Simulation summary

LaPd4Ga [Cmmm] was studied in r2SCAN, where its shear elastic modulus equals 44.2 GPa, its Young's modulus of elasticity equals 119 GPa, its Poisson's ratio σ equals 0.35, its volumetric mass density equals 9.67 g/cm^3, its bulk modulus (K) equals 133 GPa and its universal anisotropy factor A$_U$ equals 0.62.
Cs$_2$LiMnO$_4$ [Cmc2$_1$] was studied in r2SCAN+U, where its elastic stiffness constant C$_{11}$ equals 82.7 GPa, its elastic stiffness constant C$_{12}$ equals 18.2 GPa, its elastic stiffness constant C$_{13}$ equals 16.2 GPa, its elastic stiffness constant C$_{22}$ equals 46.6 GPa, its elastic stiffness constant C$_{23}$ equals 20.6 GPa and its elastic stiffness constant C$_{33}$ equals 65.0 GPa.
Ca$_2$Co$_2$Ir$_3$B$_4$ [Fmmm] was studied in r2SCAN, where its Ca-site V$_{zz}$ equals -2.39 ×10²¹ V/m², its η of the EFG at Ca equals 0.89, its unsigned quadrupole coupling constant (QCC) of Ca equals 2.35 MHz, its maximum calcium nuclear quadrupole resonance (NQR) frequency equals 0.461 MHz, its Co-site V$_{zz}$ equals -2.96 ×10²¹ V/m² and its η of the EFG at Co equals 0.91.
Within r2SCAN, TaV$_2$Te$_6$ [C2/m] (remark: With all its spins parallel, the crystal lies 4.1 meV per spin above this order in r2SCAN+rVV10, which is far less than in the model. So its spins don't follow the model, and none of these values can be relied on) is found to have a ⟨μ$_{spin}$(V)⟩ including induced moments of 1.67 μ_B.
Within r2SCAN, Ta$_3$NbAu [P-1] is found to have an ε′(633 nm) of -8.1 and an ε$_2$ at 633 nm of 24.
Within r2SCAN, Mg8Pd2Ag [Cm] is found to have a number of 4d electrons per palladium atom in filled states of 9.7, an occupied Pd 4d band centre relative to E$_F$ of -3.24 eV, a number of 4d electrons per silver atom in filled states of 9.9 and an occupied Ag 4d band centre relative to E$_F$ of -5.57 eV.
Within r2SCAN, AgScSnSe$_3$ [Cmcm] is found to have a number of 4p electrons per selenium atom in filled states of 4.7 and a normalized first moment of the occupied Se 4p projected density of states about the VBM of -2.51 eV.
beta-glycine (C$_2$H$_5$O$_2$N) was studied in r2SCAN+rVV10, where its ΔE(VB1–VB2) equals 0.00 eV.
C$_7$H$_8$BrCuNO [P-1] was studied in r2SCAN+rVV10, where its ratio of bulk to shear moduli (K/G) equals 2.30, its longitudinal elastic wave velocity (v$_l$) equals 3.15 km s⁻¹, its transverse sound velocity equals 1.65 km s⁻¹, its average sound velocity equals 1.85 km s⁻¹, its T$_D$ equals 254 K and its κ$_{ph}$,min equals 0.76 W/m·K.
Within r2SCAN+rVV10, C9H12INO3 [P21] is found to have an elastic stiffness constant C$_{11}$ of 25.1 GPa, an elastic stiffness constant C$_{12}$ of 17.7 GPa, an elastic stiffness constant C$_{13}$ of 11.3 GPa, an elastic stiffness constant C$_{22}$ of 26.2 GPa, an elastic stiffness constant C$_{23}$ of 12.6 GPa and an elastic stiffness constant C$_{33}$ of 17.2 GPa.
Within r2SCAN, SrCa2Mg2In2 [R-3m] is found to have a 450 nm reflectance of 51 %, a 550 nm reflectance of 56 %, a 633 nm reflectance of 56 % and a 650 nm reflectance of 57 %.
Within r2SCAN, Ni3Zn4 [R-3m] is found to have an Im ε$_{inter}$ at ħω = 0.5 eV of 81, an Im ε$_{inter}$ at ħω = 0.75 eV of 24, an Im ε$_{inter}$ at ħω = 1 eV of 28, an Im ε$_{inter}$ at ħω = 1.25 eV of 25, an Im ε$_{inter}$ at ħω = 1.5 eV of 16 and an Im ε$_{inter}$ at ħω = 2 eV of 12.